Calculated properties

## Ga2Rh2Ge (space group P-3m1)
MACE-MPA-0 (machine-learned potential) results
C44: 49.63 GPa
Poisson's ratio (Hill): 0.349
longitudinal acoustic velocity (polycrystalline average): 4.875 km/s
polycrystalline transverse sound velocity: 2.348 km/s
Debye temperature (elastic): 311.4 K

## Al2CuCo3 (space group P4mm), (001)-plane biaxial strain: +1.5%
HSE06 hybrid DFT results
density of states within about 0.2 eV of the Fermi energy: 0.283 states/eV per atom
spin polarization around the Fermi energy: -21.57 %
largest atomic spin magnetic moment: 1.867 μB
strain energy: 0.330 meV/atom
⟨σ∥⟩ (tension positive): 0.978 GPa

## Cu2K2SSe (space group Amm2)
r2SCAN+D3(BJ)-ATM results
orientationally averaged effective hole mass (harmonic average): 0.564 m₀

## L10 IrV (space group P4/mmm), (100)-plane biaxial strain: +1%
HSE06 hybrid DFT results
theoretical energy band gap: 0.00 eV

## VMo3N4 (space group P-6m2)
r2SCAN+SOC results
density of states within about 0.2 eV of the Fermi energy: 0.348 states/eV per atom

## Cu2In2Te3S (space group C2)
DFT (PBEsol) results
min. optical phonon freq. at Γ (imag. as negative): 52.25 cm^-1

## ZnKRbO2 (space group I4mm)
PET-MAD-S 1.6 (machine-learned potential) results
B0: 33 GPa

## Zr2VS3Se3 (space group P3m1)
HSE06 hybrid DFT results
remark: doubtful
theoretical energy band gap: 0.54 eV